Simulation summary

* ML ZrS2/ML Ga2Se3 vdW heterostructure (Ga2Se3 in the polar α-In2Se3 phase), 1×1 on 1×1 cells, the polar layer strained to fit, the polar layer's dipole away from ZrS2, which lies on its sixfold side: rev-vdW-DF2 (remark: not checked against measurements) electrostatic potential difference (top vacuum minus bottom vacuum) -1.234 V
* monolayer MoSe2 on a polar monolayer of α-In2Se3-type In2S3, 2×2 on √3×√3 cells, rotated by 30°, the polar layer strained to fit, the polar layer's dipole towards MoSe2, which lies on its fourfold side: HSE06-D3(BJ) on r2SCAN+rVV10 geometries (remark: not checked against measurements) electrostatic potential difference (top vacuum minus bottom vacuum) 1.710 V
* ML GaSe/ML In2Te3 vdW heterostructure (In2Te3 in the polar α-In2Se3 phase), 2×2 on √3×√3 cells, rotated by 30°, the polar layer strained to fit, the polar layer's dipole towards GaSe, which lies on its fourfold side: optB86b-vdW (remark: not checked against measurements) electrostatic potential difference (top vacuum minus bottom vacuum) 0.843 V
* 1L-WSe2 on polar 1L-CuBiP2Se6, 2×2 on 1×1 cells, the polar layer strained to fit, the polar layer's dipole towards WSe2, which lies on its side with the Cu: optB86b-vdW (remark: not checked against measurements) electrostatic potential difference (top vacuum minus bottom vacuum) 0.347 V
* ML HfSe2/ML In2Te3 vdW heterostructure (In2Te3 in the polar α-In2Se3 phase), 2×2 on √3×√3 cells, rotated by 30°, the polar layer strained to fit, the polar layer's dipole away from HfSe2, which lies on its sixfold side: rev-vdW-DF2 (remark: not checked against measurements) electrostatic potential difference (top vacuum minus bottom vacuum) -0.942 V